Computed values

| formula | case | theory | remark | log10 of the reverse reaction rate per site in s⁻¹ at unit coverages and 300 °C |
|---|---|---|---|---|
| RuO(CH2CHCHCH2)(ads) → RuO(ads) + CH2CHCHCH2(ads) on Ru(10-15) | - | harmonic transition-state theory on RPBE//rev-vdW-DF2 | the path may not begin at the reactant's pose; no saddle, as the path falls straight to the products | 4.3 |
| reaction of adsorbed Si2H6 with adsorbed F to give adsorbed SiH3SiH2 and adsorbed HF on Mo(110) pre-covered with 7.1 F atoms per nm² | surface cell area 1.12 nm² | harmonic transition-state theory on rev-vdW-DF2 | this method missed its lab check on clean surfaces' barriers; the layer rearranges into a higher form than its reference, and a lower one may exist; an adsorbed state may be short-lived; an adsorbate has partly split | 0.3 |
| elementary step cyclo[CH(SiI3)CHCHCHCH]* → c-C5H5* + SiI3* on the silicon-terminated tetragonal MoSi2(112) surface | - | harmonic transition-state theory on r2SCAN+rVV10//rev-vdW-DF2 | the same calculation in rev-vdW-DF2 missed its lab check on barriers; the surface itself rearranges | -1.5 |
| elementary step NH3* → NH2* + H* on N-covered Rh(111) with 6.0 preadsorbed N atoms per nm² | surface cell area 1.01 nm² | harmonic transition-state theory on r2SCAN+rVV10//rev-vdW-DF2 | the same calculation in rev-vdW-DF2 missed its lab check on clean surfaces' barriers; the layer rearranges into a lower form than its reference; the layer has a lower arrangement that the search missed; the slab's lower magnetic state isn't used | 4.6 |